First-principles data

Within r²SCAN+rVV10, monoclinic ZrS2O8 (C2/m) (at the lattice parameters of PtS2O8) is found to have a strong-absorption onset (α = 10 μm⁻¹) of 4.766 eV, a reflectance (589 nm) of 8.282 %, a real part of the complex refractive index at 589 nm of 1.808, a k at 589 nm of 0.000, a real part of the complex refractive index at 193 nm of 1.893 and a k at 193 nm of 0.196.